| Compound | System | Theory | Remark | Result |
|---|---|---|---|---|
| amorphous InGaZnO<sub>4</sub> | O atom (bonded to 1 In and 2 Ga; 3.83 Å from the defect) at interstitial H (charge -1; as a hydroxyl; nearest metals Zn at 2.4 Å, In at 2.6 Å, In at 2.6 Å, Zn at 2.8 Å and In at 3.2 Å) | DFT-r2SCAN | such values missed their lab check; a learned potential made the glass; it may ionize in a larger cell; metals trap two of the electrons, and in HSE06 such forms are almost never as stable as charge +1; includes a lasting rearrangement of the glass | electric quadrupole coupling constant C_Q of the O-17 nucleus 5.12 MHz; quadrupole asymmetry parameter η 0.11 |
| (101)-oriented alpha-cristobalite SiO<sub>2</sub> with 4.9 surface NH<sub>2</sub> sites per nm² | band of the scissor of NH2 bonded to Si (4 modes per cell) at the reacting site after the step N-H* + HfCl4 → N-HfCl3* + HCl, cell area 1.6 nm² | DFT-PBEsol | not checked against measurements; one of several forms of this termination; the product may have lower forms; rough, from few k-points | absolute IR intensity A per cell (E ∥ surface, both directions summed) 21 km/mol |